In2SeS [R3m], sheet, 3 layers / PBE+rVV10L (remark: doubtful) / electron affinity (EA) 4.58 eV
GaSe (gallium monoselenide), isolated sheet / BLYP / electron affinity (EA) 3.79 eV
α-gallium sesquioxide (0001) [R-3c, rhombohedral], 11.2 Å film / HSE06@PBE / electron affinity (EA) 3.66 eV [experimental value: Ga2O3 (C2/m): electron affinity = 4 eV]
Cd3S2Se [P3m1], (11-20) surface, 4.3 Å film / rev-vdW-DF2 / electron affinity (EA) 4.16 eV